1. MnRh6Sn [P4/mmm]: DFT (r2SCAN) ρλ product along the least favorable axis 14.6 ×10⁻¹⁶ Ω m²
2. MoMn2PtN [P4/mmm]: DFT (r2SCAN) magnitude of the spin contribution to the manganese magnetic moment in the presence of SOC 3.20 μ_B, total spin magnetic moment with spin-orbit coupling 0.00 μB per formula unit
3. Fe2NiAl [P4/mmm]: DFT (r2SCAN) interband part of Im ε(ω) at a photon energy of 0.5 eV 57, interband part of Im ε(ω) at a photon energy of 0.75 eV 55, interband part of Im ε(ω) at a photon energy of 1 eV 38, interband part of Im ε(ω) at a photon energy of 1.25 eV 35, interband part of Im ε(ω) at a photon energy of 1.5 eV 31, interband part of Im ε(ω) at a photon energy of 2 eV 16
4. KTlSnSe2 [C2/m]: r²SCAN+rVV10 Sn 5s-band center vs. VBM (occupied states) -6.01 eV, 5p orbital population per Sn atom (occupied states) 2.0, 4p orbital population per Se atom (occupied states) 4.7, Se 4p-band center vs. VBM (occupied states) -2.16 eV
5. Na2Si2S5 [Cmcm]: DFT (r2SCAN) density of states effective mass for electrons 1.3 m_e, effective density of states for electrons at T = 300 K 3.8e+19 cm⁻³, energy separation to the next conduction band 0.06 eV, effective mass of holes 2.3 m_e, hole density-of-states effective mass 8.7 m_e, effective density of states for holes at T = 300 K 6.4e+20 cm⁻³
6. InV2O6 [C2]: r²SCAN+U electron effective mass 1.90 m_e
7. LiScSi2O6 [C2/c]: hybrid DFT (HSE06) calculated smallest direct band-gap energy E_g,dir 7.20 eV, calculated band gap with SOC 7.08 eV
8. Zr5In3 [Cmmm]: DFT (r2SCAN) real part of the dielectric constant at a wavelength of 633 nm 0.88, absorptive part ε_2 of the complex permittivity for 633 nm light 18
9. GdTcRhSi2 [I-4m2]: DFT (r2SCAN) 5d orbital population per Gd atom (occupied states) 2.0, occupied Gd 5d band center relative to the Fermi level -2.86 eV, 4f orbital population per Gd atom (occupied states) 7.1, occupied Gd 4f band center relative to the Fermi level -5.26 eV, 4d orbital population per Tc atom (occupied states) 6.4, occupied Tc 4d band center relative to the Fermi level -2.15 eV
10. CsK2CrF6 [P21/c]: r²SCAN+U principal EFG component V_zz at the Cs site -12.9 ×10²¹ V/m², η_Q(Cs) 0.72, magnitude of the Cs quadrupole coupling constant 1.07 MHz, highest-frequency Cs NQR line 0.216 MHz, principal EFG component V_zz at the K site 1.89 ×10²¹ V/m², η_Q(K) 0.86
11. Cs2NpBr4F2 [C2/m]: r²SCAN+rVV10 density of states effective mass for electrons 10 m_e, effective density of states for electrons at T = 300 K 8e+20 cm⁻³, energy separation to the next conduction band of the same spin 0.00 eV, absolute energy difference between the majority- and minority-spin conduction band edges 0.45 eV, effective mass of holes 16 m_e, hole density-of-states effective mass 7.4 m_e
12. Ba3Sb2O7 [I4/mmm]: DFT (r2SCAN) minimum antimony–oxygen bond distance d_min 2.09 Å, minimum barium–oxygen bond distance d_min 2.62 Å
13. RbGeH [P21/m]: r²SCAN+rVV10 energy above the convex hull 4 meV atom⁻¹, cohesive energy (E_coh) 2.64 eV/atom, theoretical density 3.58 g/cc
14. Cs2KVI6 [C2/m]: r²SCAN+U+rVV10 magnetic moment at the V site 1.99 μ_B
15. NaCd2AlO4 [I-42m]: DFT (r2SCAN) average QTAIM charge of Na 0.87 e, average QTAIM charge of Cd 1.21 e, average QTAIM charge of Al 2.55 e, average QTAIM charge of O -1.46 e
16. ordered BaTe0.5Se0.5 [R-3m]: r²SCAN+rVV10 energy above the convex hull 12 meV atom⁻¹, cohesive energy (E_coh) 4.66 eV/atom, theoretical density 5.06 g/cc, SOC-corrected formation energy -2.239 eV/atom